Computed values

Co solute atom at an Ru lattice site near the I2 SF on (0001) of Ru (P6₃/mmc, No. 194) was studied in PBEsol on r2SCAN geometries (remark: not checked against measurements; this method finds another magnetic state), where its ΔE_seg (site adjacent to the fault plane, nearest position, negative = segregation favored) equals -0.051 eV.

P_Si at the (110) APB in CSi (F4̄3m, No. 216) (laterally displaced from the ideal structure, net charge +1 e (e > 0)) was studied in r2SCAN (remark: not checked against measurements; the reference site may not be converged), where its ΔE_seg (site adjacent to the fault plane, nearest position, negative = segregation favored) equals -0.782 eV.